formula, symmetry, case, theory, remark, result, measured
Ca8Ni15SiO40, "Cm, monoclinic", -, r²SCAN+U, the magnetic order is undecided, largest atomic moment 1.17 μB; magnetisation 0.00 T; size of the spin polarisation at Fermi level 0.00 %; lead of parallel spins over the best other order -1 meV per magnetic atom, -
La3AgSnS7, P63, (10-11) surface, r²SCAN+rVV10, may be polar, surface energy 0.84 J/m², -
Co2NaO4, "P21/m, monoclinic", -, r²SCAN+U+rVV10, -, largest atomic moment 1.04 μB; magnetisation 0.00 T; lead of parallel spins over the best other order -18 meV per magnetic atom, "Na0.5CoO2 (alloy, Pmmn): ordered moment 0.34 μB (for Co, Co1 site (larger moment), low temperature, neutron diffraction)"
ordered Ga0.25Al0.75N, "I-42m, tetragonal", -, r²SCAN, -, shear modulus 127 GPa; Young's modulus 316 GPa, -
CoFe2(01-11) slab, "P-3m1, trigonal", -, r²SCAN, -, work function 4.13 eV, -
Nb4Zr2Sc4GeC8, "P2/m, monoclinic", -, r²SCAN, -, energy of formation -0.77 eV per atom, -
Sb4Te, "P-3m1, trigonal", -, r²SCAN+D4, -, energy of formation -0.01 eV per atom, -
Ni3Ce, "Pmma, orthorhombic", -, r²SCAN+rVV10, -, energy of formation -0.28 eV per atom, -
tetragonal scheelite BiVO4, I41/a, (101) surface, r²SCAN, -, ionization potential 6.30 eV, -
BeSrSi, "P63/mmc, hexagonal", -, r²SCAN+rVV10, -, net moment 0.00 μB per atom, -
HfMg6O8, "Fm-3m, cubic", -, r²SCAN, -, shear modulus 100 GPa; Young's modulus 241 GPa, -
Nb5ZrC6, "C2/m, monoclinic", -, r²SCAN, -, density 7.55 g/cm³; energy above competing phases 9 meV/atom; cohesive energy 7.66 eV/atom; states at Fermi level 0.34 per eV per atom, -